Computed values

Q: What does TASK on r²SCAN geometries give for heavily doped β-Ga2O3 (C2/m) in which Mo occupies 2.5% of the Ga positions (N_Mo = 9.5×10²⁰ cm⁻³) (ordered array of neutral impurities, 6 nearest-neighbor O, pure host's r2SCAN lattice, spin-orbit coupling neglected) (remark: not checked against measurements; other states lie between the host-like edges)?
A: The computed doped-minus-undoped band gap difference using the host-like band edges is 0.097 eV.

Q: What does LAK on r²SCAN geometries give for SiGe (space group F-43m) doped with 7.3×10²⁰ cm⁻³ Sn occupying 3.12% of the Si sublattice (long-range-ordered alloy, regularly spaced neutral dopants, constrained to the pristine r2SCAN cell, no SO coupling) (remark: the same calculation in HSE06 missed its lab check)?
A: The computed doped-minus-undoped band gap difference using the host-like band edges is -0.042 eV.